Simulation summary

Within HSE06, the (010) surface of Mg3S2Se in Immm, #71 (t_film = 10.6 Å) is found to have a mean nearest-neighbor separation of 2.579 angstrom, a height difference between the highest and lowest nuclei in the film of 8.310 angstrom and a smallest interatomic separation of 2.509 angstrom.